Simulation summary

At the r²SCAN+rVV10 level, Sn5Se6 in R-3m shows an energy of formation of -0.42 eV per atom.

At the PET-MAD-S 1.6 (machine-learned potential) level, AlZn2La4 in R-3m shows an energy of formation of -0.25 eV per atom.